DFT results

crystal & case & functional & remark & new B-Si bond length in the product [Å] \\
\hline
H-passivated Si(001)-(2×1) with rebonded SB step edges & reaction BH3(g) + H* → BH2* + H2(g) (exchange with a surface group; the two bonds swap partners) at a surface Si atom that is rebonded to a step, 4.73 nm² supercell & r2SCAN+rVV10 & other bonds change too & 1.94 \\